Calculated properties

| Formula | Space group | Case | Theory | Remark | Configurational energy relative to the ordered R32 structure containing 71% unlike pairs [meV per atom] |
|---|---|---|---|---|---|
| GaYO$_{3}$ | R$\bar{3}$ | R-3 order with 43% unlike pairs | PBE0 | doubtful: it includes the strain energy of another functional's geometry | 40.48 |